gaseous PdI2 by ωB97M-V//PBE0-D3(BJ) => multiplicity (2S + 1) of the ground state 1
gaseous CoCp(CO)(N2) by ωB97M-V//PBE0-D3(BJ) (remark: a ground state's spin is unsure) => multiplicity (2S + 1) of the ground state 1
gaseous CrH2⁺, rearranged, cation of: chromium dihydride by ωB97M-V//ωB97X-D3(BJ) => multiplicity of the most stable spin state 6
gaseous CoCp(PH3)⁺, cation of: (cyclopentadienyl)(phosphine)cobalt by ωB97M-V//ωB97X-D3(BJ) => multiplicity of the most stable spin state 4
gaseous ZrCl(OH)⁺, cation of: chloro(hydroxo)zirconium by ωB97M-V//ωB97X-D3(BJ) => multiplicity of the most stable spin state 2
gaseous Si(NMe2)⁻, anion of: (dimethylamido)silicon by ωB97M-V//ωB97X-D3(BJ) (remark: a ground state's spin is unsure) => multiplicity of the most stable spin state 3
gaseous V(NEtMe)4 by ωB97M-V//PBE0-D3(BJ) => multiplicity (2S + 1) of the ground state 2
gaseous PtCp(OH), name: (cyclopentadienyl)(hydroxo)platinum by ωB97M-V//ωB97X-D3(BJ) => multiplicity of the most stable spin state 1
gaseous Ge(EtCp)2 by ωB97M-V//PBE0-D3(BJ) => multiplicity (2S + 1) of the ground state 1
gaseous CoFCl2, name: dichlorofluorocobalt by ωB97M-V//ωB97X-D3(BJ) => multiplicity of the most stable spin state 5
gaseous GaMe(OiPr)⁻, anion of: isopropoxo(methyl)gallium by ωB97M-V//ωB97X-D3(BJ) => multiplicity of the most stable spin state 1
gaseous Mo(MeCp)(NO)⁻, anion of: (methylcyclopentadienyl)(nitrosyl)molybdenum by ωB97M-V//ωB97X-D3(BJ) => multiplicity of the most stable spin state 4